[PBEsol] trigonal AgMg in P3m1, no. 156 (remark: doubtful): mean density of states in a window of roughly ±0.4 eV centred on EF = 0.284 states/eV per atom
[r2SCAN] orthorhombic HfO8Ti2W in Pmm2, no. 25, Ti-site vanadium (site 1 of 2), 1 out of 4 (remark: doubtful: it includes the strain energy of another functional's geometry): energy of substitution = 1.81 eV
[PBE+D3(BJ)] trigonal MoSSe in P-3m1, no. 164, free-standing 2D crystal, 2 monolayers (remark: doubtful): conduction band minimum below the vacuum level = 4.94 eV
[PBE] GeSi5 in Imm2, (010) surface, 11.7 Å film, hydrogen-capped: computed Eg (direct) = 0.975 eV
[PBE+D3] AgAl in R-3m, (10-11) surface, 5.1 Å film: WF = 4.36 eV
[r2SCAN] cubic strontium fluoride (311) in Fm-3m, no. 225, 10.6-Å-thick slab: ionisation energy = 7.23 eV; vs measured: SrF2 (Fm-3m): ionisation energy = 10.96 eV (printed as work function, Fermi energy plus half the gap)
[LDA] rhombohedral CuPt (10-11) in R-3m, no. 166, 4.6-Å-thick slab: mean nearest-neighbour (NN) spacing = 2.439 Å, z_max − z_min of the slab's atomic positions = 3.147 Å, minimum atomic pair distance r_min = 2.381 Å
[HSE06@PBE] monoclinic GaInSe2 in Cm, no. 8, free-standing 2D crystal, 4 monolayers (remark: doubtful): ionisation energy = 5.42 eV
[PBE] RbAlHf2S5O in Cm, neutral Rb interstitial, 30-atom cell, from the pure elements: ΔEf = -1.85 eV
[PBE] orthorhombic Pb4SSeTe2 in Pmm2, no. 25: mh* (harmonic average over directions) = 0.119 m₀
[HSE06] trigonal Ge2S3Sn in P3m1, no. 156 (remark: doubtful: the step to a band edge, which was taken from another method's bands, may not hold here): computed energy band gap = 0.00 eV
[HSE06@PBE] trigonal C2Na2Pd (11-20) in P-3m1, no. 164, 6.7-Å-thick slab: ionisation energy = 4.84 eV
[PBE] trigonal CHf3N2 (10-10) in P-3m1, no. 164, 5.6-Å-thick slab: WF = 3.84 eV
[LAK] face-centered cubic ytterbium (001), 5.4-Å-thick slab (remark: doubtful: it includes the strain energy of another functional's geometry): surface formation energy = 0.47 J/m2
[LDA] fcc tin (110), 8.4-Å-thick slab: surface formation energy = 0.54 J/m2; vs measured: Sn (I41/amd): mean surface energy = 0.685 J/m² (in Sn vapour, wire stretching)
[WC] cubic SrTiO3 in Pm-3m, In substituting for Ti, 1 in 8: computed maximum gap around the Fermi energy = 1.829 eV, computed E_gap (HOMO-LUMO) = 0.000 eV; vs measured: undoped SrTiO3 (Pm-3m): band gap = 3.2 eV (298 K)
[rev-vdW-DF2] tetragonal IMgScSe2 in I-4m2, no. 119: mh* (harmonic average over directions) = 1.206 m₀
[PBE] monoclinic O3SSc4Se2 (100) in C2, no. 5, 17.5-Å-thick slab (remark: doubtful: the cells may differ in a second way, such as a distortion that only some of them made, so their differences needn't come from the stated change): computed energy band gap = 1.17 eV
[PBE+D3] wurtzite InN in P63mc: ΔEf = -0.09 eV atom⁻¹; vs measured: formation enthalpy = -4.2 kcal/mol (298 K)
[PBEsol] orthorhombic AgAu2Sn (001) in Cmcm, no. 63, 9.8-Å-thick slab (remark: doubtful): mean density of states in a window of roughly ±0.2 eV centred on EF = 0.348 states/eV per atom
[PBEsol0] monoclinic selenium (Se) in C2, no. 5: computed energy band gap = 1.30 eV; vs measured: Se (hexagonal, P3121): band gap = 1.74 eV (300 K, direct)
[LDA] orthorhombic GeSe2Sn (110) in Cmc2_1, no. 36, 12.5-Å-thick slab: surface formation energy = 0.43 J/m2
[PBEsol] B4P3N in P-43m (remark: doubtful: it includes the strain energy of another functional's geometry): alloy formation enthalpy from the F-43m parent compounds BN and BP = 342.9 meV atom⁻¹
[PET-OMat-S (machine-learned potential)] trigonal vanadium disulfide (VS2) in P-3m1, no. 164, free-standing 2D crystal, number of layers: 1 (remark: doubtful: it includes the strain energy of another functional's geometry): ΔEf = -0.87 eV atom⁻¹
[EAM (force field)] cubic AlCoCu in F-43m, no. 216: bulk modulus K = 113 GPa
[LDA] ThCr2Si2-type Co2P2Sr (101), 3.5-Å-thick slab (remark: doubtful: it includes the strain energy of another functional's geometry): surface formation energy = 1.51 J/m2
[LDA] rhombohedral AsISn2 (11-20) in R-3m, no. 166, 8.5-Å-thick slab: mean density of states in a window of roughly ±0.2 eV centred on EF = 0.157 states/eV per atom
[LDA] GaIn3Se4, free-standing 2D crystal (remark: doubtful): ionisation energy = 6.21 eV
[r2SCAN] trigonal tin dioxide (SnO2) in P3_121, no. 152, (0001) slab, 10.4-Å-thick slab: conduction band minimum below the vacuum level = 5.42 eV; vs measured: SnO2 (P42/mnm): electron affinity = 4.8 eV
[PBEsol] orthorhombic GaPd2 (001) in Pnma, no. 62, 11.7-Å-thick slab: WF = 4.58 eV
[PBEsol0] 2H-silicon carbide: computed maximum gap around the Fermi energy = 3.803 eV, computed E_gap (HOMO-LUMO) = 3.803 eV; vs measured: band gap = 3.2 eV (2H)
[EAM (force field)] monoclinic Ti2W3 in C2/m, no. 12: atomic volume = 16.7 Å³ per atom